DFT results

PtBa3As4 (space group C2/m), point defect Au_{Pt}, 1/5 substitution / GGA-PBEsol (remark: doubtful) / substitution energy: 0.81 eV
Sn5ZnMg2O8 (space group Pmm2), point defect Li_{Mg} (site 2 of 2), 1/4 substitution / r²SCAN (remark: doubtful: it includes the strain energy of another functional's geometry) / substitution energy: 1.04 eV
Ba2Rh3PdSb4 (space group C222), Ge substituting for Sb (site 2 of 3), 1 in 12 / SG4 (remark: doubtful: it includes the strain energy of another functional's geometry) / substitution energy: 0.32 eV
Sn3GaZn4Sr2 (space group P-4m2), point defect Bi_{Sn} (4-fold site), 1/12 substitution / MACE-MPA-0 (machine-learned potential) / substitution energy: 0.30 eV
GaAl2P3 (space group P31m), Sn substituting for Ga, 1 in 6 / PET-MAD-S 1.6 (machine-learned potential) / substitution energy: 0.96 eV
HfTi2GeO8 (space group Pmm2), Bi substituting for Ge, 1 in 4 / HSE (remark: doubtful: it includes the strain energy of another functional's geometry) / substitution energy: 3.54 eV
RuH (space group Fm-3m), Ti substituting for Ru, 1 in 16 / GGA-PBEsol / substitution energy: -2.37 eV
titanite-type CaGe2O5 (space group C2/c), point defect Ga_{Ge} (6-fold site), 1/8 substitution / GGA-PBEsol / substitution energy: 1.50 eV
SnGa2Au5La (space group P4/mmm), point defect Cu_{Ga}, 1/8 substitution / GGA-PBEsol / substitution energy: 0.77 eV
ordered Zr0.25Ti0.75Ge0.75Si1.25 (space group P2), point defect Ga_{Ge} (next to 2 Ge, 7 Si, 3 Ti and 2 Zr), 1/9 substitution / DFT-LDA (remark: doubtful: it includes the strain energy of another functional's geometry) / substitution energy: 0.30 eV
AgPd6Hf (space group P4/mmm), point defect Li_{Pd} (next to 4 Ag and 8 Pd), 1/24 substitution / OFR2 / substitution energy: -0.54 eV
hexagonal SnTi3, point defect Pb_{Sn}, 1/6 substitution / r²SCAN / substitution energy: 0.83 eV
Y2IrRh (space group P4/mmm), Au substituting for Rh, 1 in 8 / HSE / substitution energy: 0.48 eV
AgBa2B2O6 (space group C2/m), point defect C_{B}, 1/6 substitution / MACE-MPA-0 (machine-learned potential) / substitution energy: 1.49 eV
Al6CuTa (space group P4/mmm), point defect Zn_{Cu}, 1/4 substitution / MACE-MPA-0 (machine-learned potential) / substitution energy: 0.54 eV
Pb3Zr5 (space group P6_3/mcm), point defect Mg_{Pb}, 1/12 substitution / MACE-MPA-0 (machine-learned potential) / substitution energy: 1.14 eV
TaFeCo4 (space group F-43m), Sc substituting for Ta, 1 in 4 / r²SCAN / substitution energy: -0.58 eV
Ir7Ti (space group Fm-3m), point defect Ni_{Ir} (next to 10 Ir and 2 Ti), 1/28 substitution / PET-OMat-S (machine-learned potential) / substitution energy: 0.30 eV
Ga3Al4BN8 (space group Cm), In substituting for Ga (site 2 of 2), 1 in 12 / SevenNet-l3i5 (machine-learned potential) / substitution energy: 1.94 eV
GaAg2SrGe (space group I4mm), point defect Cu_{Ag}, 1/10 substitution / PET-OMat-S (machine-learned potential) / substitution energy: 0.09 eV
CuMgSb (space group Pnma), point defect Bi_{Sb}, 1/16 substitution / SCAN+rVV10 (remark: doubtful: it includes the strain energy of another functional's geometry) / substitution energy: 0.46 eV
Li2Sb (space group P31c), Cu substituting for Li (13-fold site), 1 in 36 / MACE-MPA-0 (machine-learned potential) / substitution energy: 1.25 eV
AlPdPt2 (space group P4/mbm), point defect Hg_{Al}, 1/8 substitution / HSE / substitution energy: 2.96 eV
Cu2Sb2S5, Ti substituting for Sb in a sheet, 1 in 8 / PET-MAD-S 1.6 (machine-learned potential) (remark: doubtful: the cells may differ in a second way, such as a distortion that only some of them made, so their differences needn't come from the stated change) / substitution energy: -4.14 eV